First-principles data

hafnium oxide HfO₂ [Pca2₁], Mg atom occupying a Hf lattice site paired with a Mg atom occupying a Hf lattice site, charge -1, spin 1/2, about C1 symmetry, nucleus: Mg with 6 O at 2.05 to 2.30 Å, part of the defect, 3.19 Å from the atom with the most spin
functional: HSE
remark: this charge is never the stable one; the electron may be partly the host's own
CQ(²⁵Mg): -7.82 MHz
η: 0.58
Voronoi atomic spin population ρ: 0.009 electrons
net p-electron spin within the atom's projector augmented-wave sphere: 0.001 electrons
d-projected spin magnetization within the atom's PAW sphere: 0.001 electrons

anatase (TiO₂), F atom occupying an O lattice site paired with a Mg atom occupying a Ti lattice site, charge 0, spin 1/2, about C2v symmetry, nucleus: Mg with 5 O at 2.03 to 2.17 Å and 1 F at 2.08 Å, part of the defect, 2.17 Å from the atom with the most spin
functional: HSE
remark: this charge is never the stable one
CQ(²⁵Mg): 7.00 MHz
η: 0.04
Voronoi atomic spin population ρ: -0.002 electrons
atomic s spin population ρs (PAW sphere): -0.001 electrons
net p-electron spin within the atom's projector augmented-wave sphere: -0.001 electrons

rock salt MgO, vanadium atom occupying a Mg lattice site, charge +2, spin 1/2, about D4h symmetry, nucleus: Mg with 6 O at 2.06 to 2.13 Å, 3.01 Å from the atom with the most spin, mean of 4 alike
functional: PBEsol on HSE06 geometries
CQ(²⁵Mg): -1.44 MHz
Voronoi atomic spin population ρ: 0.003 electrons

diamond (C), substitutional B paired with substitutional Mg, charge +1, spin 1, about C3v symmetry, nucleus: Mg with 1 B at 1.87 Å and 11 C at 1.92 to 2.57 Å, part of the defect, 1.92 Å from the atom with the most spin
functional: HSE
CQ(²⁵Mg): -1.31 MHz
η: 0.00
Voronoi atomic spin population ρ: 0.116 electrons
atomic s spin population ρs (PAW sphere): -0.015 electrons
net p-electron spin within the atom's projector augmented-wave sphere: 0.065 electrons
d-projected spin magnetization within the atom's PAW sphere: 0.039 electrons

corundum (Al₂O₃), Mg atom occupying an Al lattice site paired with a Zr atom occupying an Al lattice site, charge -1, spin 1/2, about C1 symmetry, nucleus: Mg with 6 O at 1.92 to 2.13 Å, part of the defect, 2.83 Å from the atom with the most spin
functional: PBEsol on HSE06 geometries
CQ(²⁵Mg): -4.23 MHz
Voronoi atomic spin population ρ: 0.005 electrons

BN [F4̄3m], C atom occupying a B lattice site paired with a Mg atom occupying a B lattice site, charge +1, spin 1/2, about Cs symmetry, nucleus: Mg with 4 N at 1.83 to 1.85 Å, part of the defect, 1.85 Å from the atom with the most spin
functional: HSE
CQ(²⁵Mg): 13.0 MHz
η: 0.40
Voronoi atomic spin population ρ: 0.028 electrons
atomic s spin population ρs (PAW sphere): -0.003 electrons
net p-electron spin within the atom's projector augmented-wave sphere: 0.018 electrons
d-projected spin magnetization within the atom's PAW sphere: 0.010 electrons

cubic InP [F4̄3m], Mg atom occupying an In lattice site paired with a vacancy on the P sublattice, charge +1, spin 1/2, about C3v symmetry, nucleus: Mg with 3 P at 2.46 Å, part of the defect, 4.65 Å from the atom with the most spin
functional: PBEsol on HSE06 geometries
remark: this charge is never the stable one
CQ(²⁵Mg): 22.5 MHz
Voronoi atomic spin population ρ: 0.050 electrons

4H-SiC [P63mc], Mg on Si's site next to Sc on Si's site, 4H polytype, charge 0, spin 3/2, on the hexagonal site of Si and the quasi-cubic site of Si, about Cs symmetry, nucleus: Mg with 4 C at 2.08 to 2.12 Å, part of the defect, 2.08 Å from the atom with the most spin
functional: r2SCAN on HSE06 geometries
remark: the ground state is unsure
CQ(²⁵Mg): -3.74 MHz
Voronoi atomic spin population ρ: 0.121 electrons

wurtzite AlN [P6₃mc], Mg atom occupying an Al lattice site paired with a vacancy on the N sublattice, charge -1, spin 1/2, about Cs symmetry, nucleus: Mg with 3 N at 2.03 to 2.07 Å, part of the defect, 3.0 Å from the atom with the most spin
functional: DD-PBE0 on HSE06 geometries
CQ(²⁵Mg): 10.1 MHz
Voronoi atomic spin population ρ: 0.060 electrons

zincite (ZnO), Li atom occupying a Zn lattice site paired with a Mg atom occupying a Zn lattice site, charge 0, spin 1/2, about Cs symmetry, nucleus: Mg with 4 O at 1.93 to 1.97 Å, part of the defect, 3.28 Å from the atom with the most spin
functional: r2SCAN on HSE06 geometries
CQ(²⁵Mg): -3.43 MHz
Voronoi atomic spin population ρ: 0.000 electrons